## a-SiO₂ (4.1 OH/nm²), band of the Si-O stretch of O bonded to Hf and Si (one mode per cell) at the reacting site after the step O-H* + O-Hf(OMe)3* → (O)2Hf(OMe)2* + MeOH (earlier: Hf(OMe)4 monomer binds at O-H and loses OMe as MeOH), slab model with a cell area of 1.5 nm²
rev-vdW-DF2 results
remark: not checked against measurements; one small patch, and a learned potential made the glass; the product may have lower forms
IR intensity per cell with the field normal to the surface: 53 km/mol